Formula; Space group; Case; Theory; Remark; Hf self-force constant along the softest principal axis [eV/Å²]; on-site force constant of Hf along the intermediate principal axis [eV/Å²]; Largest eigenvalue of the on-site force-constant matrix of Hf [eV/Å²]
cubic boron monoarsenide; F-43m; Hf on the B site (Hf(B)), q = -1, off-site relaxation to a geometry resembling Hf_i + neighboring vacancy; HSE06; "rough, as its electronic state depends on the k-points; rough, as a distortion around the defect is nearly unstable"; 19.8; 26.6; 33.1